Simulation summary

YMn2GaGe (I4mm) / r2SCAN meta-GGA / net magnetic moment: 0.0 μB/atom
Ca4La2Au2Cd (Immm) / r2SCAN meta-GGA / net magnetic moment: 0.0 μB/atom